crystal; system; functional; remark; result
(2×1)-reconstructed Si(100) surface with each dimer atom capped by a single H; "etch step (*Si)2SiI2 + HI(g) → (*Si)SiI3 + *SiH (HI breaking the Si-Si back bond; once the site has reacted with 1 HI), 1.18 nm² supercell"; transition-state theory on RPBE//r2SCAN+rVV10; r2SCAN+rVV10 missed its lab check on barriers; "log10 of the rate of crossing the barrier in s⁻¹ (from the gas at 1 Torr, per free site, 25 °C) -26.1; log10 of the rate of crossing the barrier in s⁻¹ (from the gas at 1 Torr, per free site, 250 °C) -13.6; log10 of the rate of crossing the barrier in s⁻¹ (from the gas at 1 Torr, per free site, 600 °C) -6.9"
H/Si0.5Ge0.5(100)-(2×1) at a coverage of one H on each dimer atom; etch step (*Ge)(*Si)(*SiH)GeF + HF(g) → (*Ge)(*Si)GeF2 + *SiH2 (HF breaking the Ge-Si dimer bond), initial Ge coordination: F 1.77, Si 2.40, Si 2.46, Ge 2.44 Å, 2.46 Å bond broken, cell area 1.22 nm²; transition-state theory on RPBE//r2SCAN+rVV10; "r2SCAN+rVV10 missed its lab check on barriers; one random arrangement of the alloy"; "log10 of the rate of crossing the barrier in s⁻¹ (from the gas at 1 Torr, per free site, 25 °C) -19.0; log10 of the rate of crossing the barrier in s⁻¹ (from the gas at 1 Torr, per free site, 250 °C) -9.5; log10 of the rate of crossing the barrier in s⁻¹ (from the gas at 1 Torr, per free site, 600 °C) -4.3; log10 of the rate constant of crossing the barrier in s⁻¹ (from the adsorbed state, 25 °C) -11.8"
α-cristobalite SiO2(101) with 4.9 single silanols per nm²; "reaction O-WCl4* + H2S → O-WCl3(SH)* + HCl (co-reactant's ligand exchange; following O-H* + WCl5 → O-WCl4* + HCl; the grafted W is bonded to one O and one OH of the surface), 1.63 nm² cell"; transition-state theory on r2SCAN+rVV10; "this method missed its lab check on barriers; the products lie above the transition state; the saddle may be that of another motion"; "log10 of the rate of crossing the barrier in s⁻¹ (from the gas at 1 Torr, per free site, 200 °C) 3.2; log10 of the rate of crossing the barrier in s⁻¹ (from the gas at 1 Torr, per free site, 300 °C) 3.1; log10 of the rate of crossing the barrier in s⁻¹ (from the gas at 1 Torr, per free site, 400 °C) 3.1; log10 of the rate constant of crossing the barrier in s⁻¹ (from the adsorbed state, 100 °C) 3.3; log10 of the rate constant of crossing the barrier in s⁻¹ (from the adsorbed state, 200 °C) 5.3; log10 of the rate constant of crossing the barrier in s⁻¹ (from the adsorbed state, 300 °C) 6.7"
hydroxylated m-HfO2(-111) (2.3 terminal OH nm⁻², 2.3 bridging OH nm⁻²); reaction Cr(CO)6 → Cr(CO)5* + CO (neutral ligand's displacement), surface cell area 1.31 nm²; transition-state theory on ωB97M-V//r2SCAN+rVV10; "not checked against measurements; the barrier may be largely the molecule's release from another site"; "log10 of the rate of crossing the barrier in s⁻¹ (from the gas at 1 Torr, per free site, 100 °C) -6.2; log10 of the rate of crossing the barrier in s⁻¹ (from the gas at 1 Torr, per free site, 200 °C) -4.6; log10 of the rate of crossing the barrier in s⁻¹ (from the gas at 1 Torr, per free site, 300 °C) -3.5; log10 of the rate of crossing the barrier in s⁻¹ (from the gas at 1 Torr, per free site, 400 °C) -2.7"
(110) surface of ZnF2 with one extra ZnF2 unit; ligand transfer F* + SiCl4 → Cl* + SiFCl3, which hands Cl to the added Zn atom (originally bonded to 5 F), surface unit cell of 1.65 nm²; transition-state theory on rev-vdW-DF2//r2SCAN+rVV10; "r2SCAN+rVV10 missed its lab check on barriers; a barrierless path may exist"; "log10 of the rate of crossing the barrier in s⁻¹ (from the gas at 1 Torr, per free site, 350 °C) 4.4; log10 of the rate constant of crossing the barrier in s⁻¹ (from the adsorbed state, 150 °C) 10.7; log10 of the rate constant of crossing the barrier in s⁻¹ (from the adsorbed state, 250 °C) 11.0; log10 of the rate constant of crossing the barrier in s⁻¹ (from the adsorbed state, 350 °C) 11.1"
F-terminated Ge(111) with one F per top-layer Ge atom; "etch step Br2(g) → Br (on a further Ge) + Br (on a further Ge), with the surface's Ge-Ge and Ge-Ge parted, and Ge-F formed, and Ge-F parted (the first reaction of Br2 near the Ge-Ge back bond of (*Ge)GeF3; once the site has reacted with 2 F2), surface unit cell of 1.25 nm²"; transition-state theory on r2SCAN+rVV10; "this method missed its lab check on barriers; an adsorbed atom starts beneath the surface; another bond may react more easily"; "log10 of the rate of crossing the barrier in s⁻¹ (from the gas at 1 Torr, per free site, 25 °C) -9.6; log10 of the rate of crossing the barrier in s⁻¹ (from the gas at 1 Torr, per free site, 250 °C) -4.6; log10 of the rate of crossing the barrier in s⁻¹ (from the gas at 1 Torr, per free site, 600 °C) -1.8; log10 of the rate constant of crossing the barrier in s⁻¹ (from the adsorbed state, 25 °C) -4.4; log10 of the rate constant of crossing the barrier in s⁻¹ (from the adsorbed state, 250 °C) 2.8; log10 of the rate constant of crossing the barrier in s⁻¹ (from the adsorbed state, 600 °C) 6.7"
H-terminated 4H-SiC(000-1) (one H per surface C atom); "etch step H(g) → H (on the site's own C), with the surface's Si-C (the named bond) parted, which frees CH4 (the first reaction of H• near the C-Si back bond of (*Si)CH3; once the site has reacted with 2 H2), 0.98 nm² supercell"; transition-state theory on r2SCAN+rVV10; "this method missed its lab check on barriers; another bond may react more easily; on the hexagonally stacked one of this polytype's two terraces; semilocal DFT tends to lower or remove radicals' barriers"; "log10 of the rate of crossing the barrier in s⁻¹ (from the gas at 1 Torr, per free site, 25 °C) 2.1; log10 of the rate of crossing the barrier in s⁻¹ (from the gas at 1 Torr, per free site, 250 °C) 3.5; log10 of the rate of crossing the barrier in s⁻¹ (from the gas at 1 Torr, per free site, 600 °C) 4.3"
otherwise unpassivated GaN(10-10) surface; "reaction GeH4(g) + NH2* → NH(GeH3)* + H2(g) (exchange with a surface group; the two bonds swap partners) at a surface Ga atom, H* on an N next to the site, 1.32 nm² cell"; transition-state theory on r2SCAN+rVV10; not checked against measurements; "log10 of the rate of crossing the barrier in s⁻¹ (from the gas at 1 Torr, per free site, 700 °C) 2.6; log10 of the rate of crossing the barrier in s⁻¹ (from the gas at 1 Torr, per free site, 900 °C) 2.5; log10 of the rate of crossing the barrier in s⁻¹ (from the gas at 1 Torr, per free site, 1100 °C) 2.5; log10 of the rate constant of crossing the barrier in s⁻¹ (from an intermediate, 700 °C) 8.5; log10 of the rate constant of crossing the barrier in s⁻¹ (from an intermediate, 900 °C) 9.3; log10 of the rate constant of crossing the barrier in s⁻¹ (from an intermediate, 1100 °C) 9.9"
otherwise hydrogen-terminated diamond(110); "reaction C2H2(g) → C2H2* (addition to dangling bonds; one C atom bonds to each site) at two top atoms that face each other across a trough (bare C and bare C), surface cell area 1.07 nm²"; transition-state theory on RPBE//r2SCAN+rVV10; r2SCAN+rVV10 missed its lab check on barriers; "log10 of the rate of crossing the barrier in s⁻¹ (from the gas at 1 Torr, per free site, 700 °C) -1.2; log10 of the rate of crossing the barrier in s⁻¹ (from the gas at 1 Torr, per free site, 900 °C) -0.4; log10 of the rate of crossing the barrier in s⁻¹ (from the gas at 1 Torr, per free site, 1100 °C) 0.3"
clean zincblende ZnS(110); etch step CF3I(g) → CF3 (on 1 S) + I (on 1 Zn) (CF3I breaking its C-I bond), surface unit cell of 1.22 nm²; transition-state theory on r2SCAN+rVV10; not checked against measurements; "log10 of the rate of crossing the barrier in s⁻¹ (from the gas at 1 Torr, per free site, 25 °C) -22.4; log10 of the rate of crossing the barrier in s⁻¹ (from the gas at 1 Torr, per free site, 250 °C) -12.1; log10 of the rate of crossing the barrier in s⁻¹ (from the gas at 1 Torr, per free site, 600 °C) -6.5; log10 of the rate constant of crossing the barrier in s⁻¹ (from the adsorbed state, 25 °C) -20.0; log10 of the rate constant of crossing the barrier in s⁻¹ (from the adsorbed state, 250 °C) -6.0; log10 of the rate constant of crossing the barrier in s⁻¹ (from the adsorbed state, 600 °C) 1.4"
β-Si3N4(0001) bearing 6.0 NH2 groups and 6.0 NH groups per nm²; reaction N-H* + VOCl3 → N-VOCl2* + HCl (first ligand exchange), surface cell area 1.50 nm²; transition-state theory on RPBE//r2SCAN+rVV10; r2SCAN+rVV10 missed its lab check on barriers; "log10 of the rate of crossing the barrier in s⁻¹ (from the gas at 1 Torr, per free site, 300 °C) -5.8; log10 of the rate of crossing the barrier in s⁻¹ (from the gas at 1 Torr, per free site, 400 °C) -4.9"
fluorinated α-Al2O3(0001), with 10.2 F per nm²; ligand transfer F* + GeCl4 → Cl* + GeFCl3, which hands Cl to a top Al atom (originally bonded to 2 O and 2 F), 1.37 nm² cell; transition-state theory on HSE06-D3(BJ)//r2SCAN+rVV10; "r2SCAN+rVV10 missed its lab check on barriers; the products lie above the transition state; the starting site has a lower form"; "log10 of the rate of crossing the barrier in s⁻¹ (from the gas at 1 Torr, per free site, 150 °C) 0.2; log10 of the rate of crossing the barrier in s⁻¹ (from the gas at 1 Torr, per free site, 250 °C) 0.3; log10 of the rate of crossing the barrier in s⁻¹ (from the gas at 1 Torr, per free site, 350 °C) 0.4; log10 of the rate constant of crossing the barrier in s⁻¹ (from the adsorbed state, 150 °C) 6.8; log10 of the rate constant of crossing the barrier in s⁻¹ (from the adsorbed state, 250 °C) 7.8; log10 of the rate constant of crossing the barrier in s⁻¹ (from the adsorbed state, 350 °C) 8.5"